Simulation summary

Calculations on CuCo5 in Cmmm (+1.5% biaxial strain in the (100) plane) with DFT-HSE06 yield a magnetic moment per atom of 1.61 μB per atom. Calculations on spinel CoCr2O4 in Fd-3m, #227 with DFT-PBEsol (remark: not the ground state) yield a magnetic moment per atom of 1.26 μB per atom. Experiment gives it a saturation moment per atom of 0.0257 μB (spinel, 0 K). With rVV10, we obtain for UO2Br in Cmcm, #63 a magnetic moment per atom of 0.25 μB per atom. With PBE+U, we obtain for CuMn2Co3O8 in R-3m, #166 a magnetic moment per atom of 0.00 μB per atom.